{"compound": "hexagonal lanthanum(III) oxide", "system": "C substituting for La, charge +3, spin 1, about C1 symmetry, nucleus: O with 1 C at 1.28 Å and 3 La at 2.67 to 3.18 Å, 3.13 Å from the atom with the most spin", "method": "HSE06", "remark": "a lower, rearranged state exists; not fully relaxed; the sign means little, as η is near 1", "quadrupole coupling eQVzz/h of ¹⁷O [MHz]": 6.97, "field-gradient asymmetry η": 1}
{"compound": "amorphous indium zinc oxide with an atomic In:Zn ratio of 1:5", "system": "In atom (bonded to 5 O; 3.38 Å from the defect) at interstitial H (charge -1; as H on metal; nearest metals Zn at 1.6 Å, Zn at 1.7 Å, Zn at 2.4 Å, Zn at 2.6 Å and Zn at 3.1 Å)", "method": "LAK on r2SCAN geometries", "remark": "such values missed their lab check, which had only other elements; a learned potential made the glass; usually not the lowest form at this charge", "quadrupole coupling C_Q of ¹¹⁵In [MHz]": -297}
{"compound": "GaAs (001) (clean, c(4x4) beta reconstruction)", "system": "reaction 2 As (top layer) → As2(g) + a dimer vacancy (desorption of a group V dimer) at the two atoms of one dimer (bare As and bare As), for the centre dimer of a block in a cell of 1.28 nm²", "method": "r2SCAN+rVV10", "remark": "for the first to leave a perfect terrace", "zero-point correction to the reaction energy (to the separated products) [eV]": -0.05}
{"compound": "gas-phase ion-pair formation e⁻ + SiH3(NEt2) → SiH2(NEt2)⁺ + H⁻ + e⁻", "method": "ωB97M-V//ωB97X-D3(BJ)", "remark": "not checked against measurements", "thermochemical threshold energy at 0 K [eV]": 9.07}
{"compound": "wet-chemical oxidation of the Si-H bond in a Si(SiH3)3-H cluster representing silicon by aqueous HO2⁻", "system": "1 M etchant, +3 explicit H2O, multi-step oxidation", "method": "ωB97M-V/SMD//B3LYP-D4", "remark": "this method missed its lab check", "Gibbs energy of the reactant complex relative to the separated reactants (25 °C) [kJ/mol]": 20.2, "Gibbs energy of the first transition state relative to the separated reactants (Si-O forms, 25 °C) [kJ/mol]": 32.9, "Gibbs energy of the intermediate relative to the separated reactants (adduct, 25 °C) [kJ/mol]": 23.1, "Gibbs energy of the product complex relative to the separated reactants (25 °C) [kJ/mol]": -405.3}
{"compound": "surface-bound SiHI on silicon-terminated tetragonal WSi2(112)", "method": "rev-vdW-DF2", "net Bader charge on the adsorbate [e]": 0.02, "work function change on adsorption (one adsorbate per 1.24 nm²) [eV]": 0.14, "highest harmonic wavenumber of the adsorbate [cm-1]": 2113}
{"compound": "fcc Cu(100) with 3.9 × 10¹⁴ O atoms/cm², randomly deposited and annealed", "system": "mean value from 2 model surfaces, 102 Å² per periodic surface cell", "method": "r2SCAN", "remark": "not checked against measurements; the samples are probably one ordered structure", "fraction of reflected electrons that keep their in-plane wavevector": 0.29, "fraction of electrons reflected into another band": 0.00}
{"compound": "cubic Sc2O3", "space_group": "Ia-3", "system": "H on O's site", "method": "G0W0 from r2SCAN + r2SCAN relaxation energies", "remark": "the host's gap may be too narrow; the carriers probably lie mostly on the host's atoms; a doubtful quasiparticle; not converged with the cell's size; not checked against measurements", "transition level above valence band (0/-1) [eV]": 5.69}
{"compound": "elemental silicon (Si)", "space_group": "No. 227", "system": "ordered substitutional alloy with B occupying 1/8 of the Si sites, electrically neutral P-43m cell of Si7B, shear loading along [11-2] on (111), fully relaxed apart from the imposed shear", "method": "HSE06 on r2SCAN geometries", "remark": "on a coarse k-mesh that may miss the band edges", "band gap (from the highest filled to the lowest empty level, so zero if the guest adds carriers, at r2SCAN's highest stress) [eV]": 0.00}
{"compound": "N on O's site in amorphous InGaZnO4 of low density (5.53 g/cm³)", "system": "at an O site originally bonded to Zn at 1.98 Å, In at 2.15 Å, In at 2.40 Å, In at 2.40 Å, Fermi level at the conduction band minimum, against ½N2 and ½O2", "method": "r2SCAN", "remark": "a learned potential made the glass; not checked against measurements, and a related check on crystals missed; one site in one model", "formation energy (charge +1) [eV]": 4.69, "formation energy (charge -1) [eV]": 4.14}
{"compound": "regular Ga–O bond near the interface between amorphous InGa3Zn2O8 and amorphous HfO2 on top of it", "system": "2.2 Å into the amorphous InGa3Zn2O8 from interface 1, total charge 0, reaction: Ga-O + H2O → Ga-OH + H-O", "method": "r2SCAN", "remark": "one path at one site in one model; may include a change elsewhere in the stack; only H's modes are counted, with one too many at the saddle; not checked against measurements", "zero-point correction to the forward barrier (with hydrogen) [eV]": 0.003, "zero-point correction to the forward barrier (with deuterium) [eV]": 0.002, "zero-point correction to the reverse barrier (with hydrogen) [eV]": -0.008, "zero-point correction to the reverse barrier (with deuterium) [eV]": -0.005, "zero-point correction to the reaction energy (with hydrogen) [eV]": 0.010, "zero-point correction to the reaction energy (with deuterium) [eV]": 0.007}
{"compound": "Yb-doped wurtzite AlN with Yb on 25% of cation sites", "system": "zero external stress, random alloy modelled by one Al36Yb12N48 SQS", "method": "PBEsol", "remark": "not checked against measurements", "lattice constant a [Å]": 3.273, "lattice constant c [Å]": 5.083}
{"compound": "isolated Si⁰–Pd⁰ atom pair", "system": "ΔE = E_pair − ΣE_atom, lowest electronic state identified", "method": "scalar-relativistic ωB97M-V", "remark": "not checked against measurements", "interaction energy (1.1 Å apart) [eV]": 59.71, "interaction energy (1.2 Å apart) [eV]": 35.94, "interaction energy (1.3 Å apart) [eV]": 21.35, "interaction energy (1.4 Å apart) [eV]": 12.04, "interaction energy (1.5 Å apart) [eV]": 6.115, "interaction energy (1.6 Å apart) [eV]": 2.358}
{"compound": "Be-doped wurtzite ZnO with Be on 8.33% of cation sites", "system": "(0001) layer biaxially strained by 0%, one Zn44Be4O48 quasirandom cell, no configurational averaging", "method": "r2SCAN", "remark": "not checked against measurements", "lattice constant a [Å]": 3.188, "lattice constant c [Å]": 5.137}
{"compound": "dissociative electron attachment to gas-phase NiClBr yielding Br⁻ and NiCl", "method": "B2GP-PLYP-D3(BJ)//ωB97X-D3(BJ)", "remark": "not checked against measurements; spin-contaminated; an electronic state is unsure", "thermochemical threshold energy at 0 K [eV]": 0.50}
{"compound": "the gas-phase ion-pair formation e⁻ + tBuOH → OtBu⁺ (rearranged) + H⁻ + e⁻", "system": "parent molecule: tert-butanol", "method": "ωB97M-V//ωB97X-D3(BJ)", "remark": "not checked against measurements", "thermochemical threshold energy at 0 K [eV]": 9.51}
{"compound": "a free-standing (100) film of 6 cation layers cut from monoclinic (P21/c) ZrO2", "system": "with 1 HF taken up on each face per 28 Å² cell", "method": "r2SCAN on r2SCAN+rVV10 geometries", "remark": "not checked against measurements", "surface energy (mean of both faces, relative to the crystal and free HF at 0 K) [J/m2]": 0.4, "energy relative to the bulk monoclinic (P21/c) phase and free HF at 0 K [meV per cation]": 123.0, "energy change from the bare film (per HF taken up, negative if favorable) [eV]": -2.254}
{"compound": "H atom transfer from adsorbed COOH to the Al-terminated Al3Ti(110) surface, leaving CO2*", "method": "RPBE//rev-vdW-DF2", "remark": "further bonds break past the saddle", "activation barrier from the adsorbed reactant [eV]": 0.96}
{"compound": "MoF adsorbed on Si-terminated Mo5Si3(110)", "method": "rev-vdW-DF2", "shortest bond from adsorbate Mo to surface Si [Å]": 2.40, "shortest bond from adsorbate Mo to surface Mo [Å]": 3.04, "Mo-F bond length within the adsorbate [Å]": 1.87}
{"compound": "surface reaction CH3CH(CH3)OH(ads) → CH3CH(CH3)O(ads) + H(ads) on Ru(0001) precovered with 1.9 ethylcyclopentadienyl groups per nm²", "system": "slab area 1.59 × 10⁻¹⁴ cm² per cell", "method": "harmonic transition-state theory on RPBE//rev-vdW-DF2", "remark": "may be too fast, as any rise to the separated fragments isn't counted; the reactant is unbound in this method, so this means little", "log10 of the forward rate constant in s⁻¹ (200 °C)": 7.7, "log10 of the forward rate constant in s⁻¹ (300 °C)": 8.6, "log10 of the forward rate constant in s⁻¹ (400 °C)": 9.2}
{"compound": "Cd-doped InAs (F-43m, 6.25% of In sites substituted, 1.1×10²¹ cm⁻³)", "system": "neutral dopants in a periodic supercell, lattice constants fixed at the undoped r2SCAN+rVV10 values, without SOC", "method": "TASK on r2SCAN geometries", "remark": "not checked against measurements", "band velocity relative to the undoped band's (corrected for the array's band folding, at the Fermi surface)": 0.99, "spectral weight kept by the unfolded band (at the Fermi surface) [%]": 87, "share of the band on Cd (at the Fermi surface) [%]": 4.5, "share of the band on the replaced atom before doping (at the Fermi surface) [%]": 1.6}
{"compound": "chlorine substituting for oxygen in amorphous gallium zinc oxide with Ga:Zn = 1:1", "system": "on a fourfold-coordinated O site with Ga (1.92, 1.96 Å) and Zn (2.00, 2.21 Å) neighbors in the defect-free host", "method": "r2SCAN", "remark": "a learned potential made the glass; not checked against measurements; one site in one model; the ion has left its site, so it's more like an interstitial near a neutral vacancy; includes a lasting rearrangement of the glass", "transition level below conduction band (+1/-1) [eV]": -0.49}
{"compound": "the gas-phase ligand exchange SiH2Cl2 + SiH2I2 → SiHCl2I + SiH3I", "method": "ωB97X-D3(BJ)", "Si-I distance (new bond in the first product) [Å]": 2.40, "Si-I Mayer bond order (new bond in the first product)": 1.21, "Hirshfeld charge on the Si in the first product [e]": 0.30, "Si-H distance (new bond in the second product) [Å]": 1.48, "Si-H Mayer bond order (new bond in the second product)": 0.95, "Hirshfeld charge on the Si in the second product [e]": 0.28}
{"compound": "the sublimation In2(dmae)2(Me)4(s) → In2(dmae)2(Me)4(g)", "system": "molecular crystal, space group Pccn, 4 formula units per primitive cell", "method": "r2SCAN-D4//rev-vdW-DF2", "remark": "the same calculation in rev-vdW-DF2 missed its lab check on differences between like compounds", "static sublimation energy (no vibrations) [kJ/mol]": 112.2, "sublimation enthalpy at 298 K (estimated as the static energy minus 2RT) [kJ/mol]": 107.3, "D4 dispersion part of the static sublimation energy [kJ/mol]": 71.9}